Calculated properties

Within SOGGA, sulfur on the bromine site (site 2 of 5) in CsHf2Br9 in P2/c (1-in-36 replacement) is found to have a net μ_spin per cell of 1.004 μ_B and a maximum local spin moment of 0.455 μ_B.

Within MS0, neutral interstitial yttrium in YHBrI in R3m (28-site supercell) is found to have a net μ_spin per cell of 3 μ_B and a maximum local spin moment of 0.792 μ_B.